Calculated properties

Q: What does HSE06+D3 give for SrCl2 (P-3m1)?
A: The calculated smallest direct gap is 6.518 eV and the energy relative to the P63/mmc structure is -114.3 meV/atom.
In the lab, SrCl2 (Fm-3m) shows a band gap of 7.5 eV.

Q: What does TPSSh give for C4H5F3O3 (#2) (under 1.5 GPa)?
A: The calculated smallest direct gap is 6.289 eV.

Task: estimate the hybrid DFT (HSE06) result for In4Al2Sb3As3 (P-4m2) (+1.2% biaxial strain in the (001) plane).
Answer: calculated smallest direct gap 0.378 eV and median energy of the optical transitions 3.845 eV

Task: estimate the rVV10 result for C11H7N (#4) (+0.75% biaxial strain parallel to (001)) (remark: doubtful: the cell isn't fully relaxed).
Answer: calculated smallest direct gap 2.559 eV

Task: estimate the GW (G₀W₀@PBE) result for dry ice (carbon dioxide).
Answer: calculated smallest direct gap 10.50 eV

Q: What does hybrid DFT (HSE06) give for Be2Hg6S5Se3 (P3m1)?
A: The calculated smallest direct gap is 0.367 eV.

Task: estimate the evGW0@PBEsol result for Cs2InBiI6 (Fm-3m) (+1.5% biaxial strain in the (111) plane).
Answer: calculated smallest direct gap 1.026 eV

Task: estimate the GW (G₀W₀@r2SCAN) result for Zn2LaBiO6 (R-3) (+5.4% shear strain between [11-20] and [1-100]).
Answer: calculated smallest direct gap 3.640 eV